μ-Nb₆Co₇ was studied in r²SCAN (remark: the magnetic order is undecided), where its net spin moment equals 0.00 μB per atom.
Within r²SCAN, Ag2CdSnTe4 in I-42m is found to have a net spin moment of 0.00 μB per atom.
BaSc2(SO3)4 in P-1 was studied in r²SCANh, where its net spin moment equals 0.00 μB per atom.
Within r²SCAN, HfMoO₄ in C2/m, No. 12 is found to have a net spin moment of 0.00 μB per atom.
Within r²SCANh, VO in Pmmn, No. 59 is found to have a net spin moment of 0.00 μB per atom.
Zn(OH)Cl in P6₃mc, No. 186 was studied in HSE06+D3, where its net spin moment equals 0.00 μB per atom.
V₂Si₂O₇ in P-1, No. 2 was studied in r²SCAN, where its net spin moment equals 0.00 μB per atom.
Within r²SCAN, CuNpS₂ in P2₁/c, No. 14 is found to have a net spin moment of 1.00 μB per atom.
Sc₂CuAl₃ in R-3m, No. 166 was studied in r²SCAN (remark: the magnetic order is undecided), where its net spin moment equals 0.00 μB per atom.
CsSH in I4/m, No. 87 was studied in r²SCAN+rVV10, where its net spin moment equals 0.00 μB per atom.
BaTi4O9 in Pmmn was studied in r²SCAN, where its net spin moment equals 0.00 μB per atom.
Within r²SCAN+U, Fe₅Nb(PO₄)₆ in R3, No. 146 (remark: the magnetic order is undecided) is found to have a net spin moment of 0.14 μB per atom.